CdZnO2 (P3m1) by MACE-MPA-0 (machine-learned potential) → frequency of the lowest Γ-point optical mode (negative values denote imaginary frequencies) 67.36 1/cm
BiSbTe3, sheet by PBE+D3 → EA 4.30 eV
titanium digermanide (I4/mmm) by optB86b-vdW → E$_{form}$ -0.29 eV per atom
In$_6$P$_5$As (C222), -2.4% (001) biaxial strain, out-of-plane dimension fixed by PET-MAD-S 1.6 (machine-learned potential) → frequency of the lowest Γ-point optical mode (negative values denote imaginary frequencies) 55.94 1/cm
CdSn$_2$GeO$_4$ (Cm), pressure: 1.5 GPa by rSCAN → calculated minimum direct energy gap 0.865 eV
MgCr$_4$S$_6$ (R-3) by PBEsol → E$_{form}$ -0.75 eV per atom
fluorite-type CoSi2 (Fm-3m) by AM05 → calculated E$_g$ 0.00 eV
NaCsClI (P4/mmm) by BLYP → calculated minimum direct energy gap 3.361 eV
ZrSi$_2$O$_6$ (C2), +1% strain applied along the [100] axis by PBE → longest Si bond length in the first coordination shell 1.641 angstrom, average strain perpendicular to the loading direction -0.338 %
CrWN$_2$ (P-6m2), -1.5% isotropic strain within the (0001) plane by PBEsol → volume per atom 8.9 Å³/atom
SrSc$_2$TiO$_6$ (R32) by r2SCAN → volume per atom 12.7 Å³/atom
Pb$_2$HfTiO$_6$ (Pmm2) by PBE (remark: without LO-TO splitting) → top zone-centre optical mode 702 1/cm